Computed values

MACE-MPA-0 (machine-learned potential) gives Ga4SnO8 (C2/m) a volume of 12.0 Å³ per atom.

SOGGA predicts that tetragonal Fe2B (I4/mcm) (at 8 GPa) (remark: without LO-TO splitting) has a highest zone-center phonon frequency of 629 cm⁻¹.